With PET-OMat-S (machine-learned potential), we obtain for Ta2WMoC2 (Pm) a lowest optical phonon at the zone centre (negative if imaginary) of 121.4 cm⁻¹.
With SevenNet-l3i5 (machine-learned potential), we obtain for Zr3Sn (P63/mmc) a lowest optical phonon at the zone centre (negative if imaginary) of 54.91 cm⁻¹.
With DFT (PBEsol), we obtain for Ag2CdGeSe3Te (Cm) ((010) plane strained biaxially by +0.8%) a lowest optical phonon at the zone centre (negative if imaginary) of 27.56 cm⁻¹.
With hybrid DFT (HSE06), we obtain for GaBiS4 (Cmmm) a lowest optical phonon at the zone centre (negative if imaginary) of -100.4 cm⁻¹.
Calculations on InAl3N2P2 (P3m1) (on the lattice of GaAl3N2P2) with DFT (r2SCAN) yield a lowest optical phonon at the zone centre (negative if imaginary) of 68.13 cm⁻¹.
Calculations on Co2FeAl (Fm-3m) with EAM (force field) yield a lowest optical phonon at the zone centre (negative if imaginary) of 194.8 cm⁻¹.
With PET-OMat-S (machine-learned potential), we obtain for HfCo3Zn2 (P4/mmm) (on the lattice of VCo3Zn2) a lowest optical phonon at the zone centre (negative if imaginary) of 111.2 cm⁻¹.
With hybrid DFT (HSE06), we obtain for Ir6SiGe (I-42m) (+0.75% uniaxial strain parallel to [001]) a lowest optical phonon at the zone centre (negative if imaginary) of 68.50 cm⁻¹.
Calculations on KInO2 (R-3m) with optB88-vdW yield a lowest optical phonon at the zone centre (negative if imaginary) of 115.3 cm⁻¹.
Calculations on AlGaO2Cl2 (Pmm2) with vdW-DF3-opt1 yield a lowest optical phonon at the zone centre (negative if imaginary) of 109.5 cm⁻¹.
Calculations on MgLi2SnTe4 (I-4) (at p = 1 GPa) with hybrid DFT (HSE06) yield a lowest optical phonon at the zone centre (negative if imaginary) of 43.41 cm⁻¹.
With DFT (PBEsol), we obtain for Ge2STe (Cm) (+1% biaxial strain in the (001) plane) a lowest optical phonon at the zone centre (negative if imaginary) of 55.55 cm⁻¹, a mean lattice thermal conductivity at 300 K of 1.380 W/(m K) and a mean lattice thermal conductivity at 300 K with a single isotope of each element of 1.389 W/(m K).
Calculations on MgAl2Se4 (I-42m) with GAM yield a lowest optical phonon at the zone centre (negative if imaginary) of 95.86 cm⁻¹, a mean electronic relative permittivity of 5.291, a long-wavelength refractive index (mean over directions) of 2.300 and a birefringence (extraordinary less ordinary index) of -0.095.
Calculations on BaCaZnTe3 (Cmcm) ([001]–[100] shear strain: +6.75%) with DFT (r2SCAN) yield a lowest optical phonon at the zone centre (negative if imaginary) of 29.21 cm⁻¹, a mean electronic relative permittivity of 6.417 and a long-wavelength refractive index (mean over directions) of 2.533.
With SevenNet-0 (machine-learned potential), we obtain for Ba3LaO4 (C2/m) a lowest optical phonon at the zone centre (negative if imaginary) of 54.77 cm⁻¹.
With r2SCAN+rVV10, we obtain for YAlI4 (C2/m) a lowest optical phonon at the zone centre (negative if imaginary) of 35.84 cm⁻¹.